[r²SCAN] orthorhombic Li2HfN2 [Pmma]: magnetic moment = 0.00 μB per atom
[r²SCAN+rVV10] tetragonal Tl2BeSe4 [I-42m]: magnetic moment = 0.00 μB per atom
[r²SCAN] tetragonal TlRaAlF6 [P4/nmm]: magnetic moment = 0.00 μB per atom
[HSE06] tetragonal potassium zirconium fluoride (K2ZrF6) [I4/mmm]: magnetic moment = 0.00 μB per atom
[HSEsol] RbBiS2 [R-3m]: magnetic moment = 0.00 μB per atom
[r²SCAN+U] Sr2CrO3 [Imm2]: magnetic moment = 0.00 μB per atom
[r²SCAN] Mg2Ru5Sn3 [I4/m]: magnetic moment = 0.00 μB per atom
[r²SCAN+rVV10] Rb3Pt2Ag [Ibam]: magnetic moment = 0.00 μB per atom